DFT results

La-doped wurtzite GaN with La on 16.7% of cation sites (film orientation (0001), biaxial strain -1%, one Ga40La8N48 SQS, switching path: uniform, via layered hexagonal) was studied in r2SCAN+rVV10, where its transition-state volume per cation equals 26.52 Å³, its c/a ratio in the transition-state geometry equals 1.736 and its computed E_g (at the transition state) equals 1.34 eV. In-doped wurtzite Ga0.75Sc0.25N with In on 4.17% of cation sites (zero external stress, single Ga34Sc12In2N48 SQS cell, concerted ferroelectric switching via layered hexagonal geometry) was studied in r2SCAN+rVV10, where its transition-state volume per cation equals 23.39 Å³, its c/a ratio in the transition-state geometry equals 1.339 and its computed E_g (at the transition state) equals 1.93 eV.